Simulation summary

Lu substituting for Sb in SnSb2Te4 (R-3m) (1 in 8) was studied in rVV10, where its energy of substitution equals -2.70 eV.